DFT results

Q: What does HSE06 with spin–orbit coupling give for holes in Cu2SiS3 (space group Cmc21)?
A: The S (900 K, doping 1e+18 cm⁻³) is 704 uV/K, the S (900 K, doping 1e+19 cm⁻³) is 506 uV/K, the S (900 K, doping 1e+20 cm⁻³) is 313 uV/K and the S (900 K, doping 1e+21 cm⁻³) is 154 uV/K.

Q: What does HSE06 with spin–orbit coupling give for p-type transport in CaP₂ (calcium phosphide) (space group P2₁/c)?
A: The S (900 K, doping 1e+18 cm⁻³) is 625 uV/K, the S (900 K, doping 1e+19 cm⁻³) is 428 uV/K, the S (900 K, doping 1e+20 cm⁻³) is 239 uV/K and the S (900 K, doping 1e+21 cm⁻³) is 99 uV/K.